Calculated properties

At the mBJ level, Ge2PbSSn2Te4 (P1) (remark: doubtful) shows a directionally averaged hole effective mass (harmonic mean) of 0.192 m_0.
At the SCAN level, InSbSe3 (Cmc21) shows a directionally averaged hole effective mass (harmonic mean) of 0.428 m_0.
At the r2SCAN+D3(BJ)-ATM level, a sheet of InGaSSe (P3m1) (4 layers) shows a directionally averaged hole effective mass (harmonic mean) of 3.057 m_0.
At the DFT-r2SCAN level, GeSeSnTe (R3m) (remark: doubtful) shows a directionally averaged hole effective mass (harmonic mean) of 0.187 m_0.
At the EV93 level, AsGeSe (C2/m) shows a directionally averaged hole effective mass (harmonic mean) of 0.459 m_0.
According to TASK, a two-dimensional structure of SeTe2 (R3m) (2-layer slab) has a directionally averaged hole effective mass (harmonic mean) of 0.732 m_0.
According to DFT-r2SCAN, BrCl3Cs2Sn (I4mm) has a directionally averaged hole effective mass (harmonic mean) of 0.224 m_0.
At the WC level, AlIn2N4Sc (Pm) shows a directionally averaged hole effective mass (harmonic mean) of 0.468 m_0.